Simulation summary

* (11-20)-oriented LiNbO3-type MgO3Sn surface: r²SCAN E_vac − E_VBM 7.04 eV